Calculations on ordered In0.8Al0.2P (space group I-4m2) with r2SCAN yield an elastic stiffness constant C13 of 55.92 GPa, an elastic stiffness constant C33 of 104.2 GPa, an elastic stiffness constant C44 of 49.23 GPa, a Voigt-Reuss-Hill Poisson ratio ν_VRH of 0.279, a Vickers hardness HV from an empirical formula of 5.655 GPa and a longitudinal acoustic velocity (polycrystalline average) of 5.311 km/s.

Calculations on RbAu3Te2 (space group P-3m1) with optPBE-vdW (remark: doubtful: it relaxed to a cell whose proportions differ from the given one's by over 8%) yield an elastic stiffness constant C13 of 11.35 GPa, an elastic stiffness constant C33 of 14.84 GPa, an elastic stiffness constant C44 of 11.46 GPa, a Voigt-Reuss-Hill Poisson ratio ν_VRH of 0.338, a longitudinal acoustic velocity (polycrystalline average) of 1.600 km/s and a transverse wave speed cT in a polycrystalline solid of 0.791 km/s.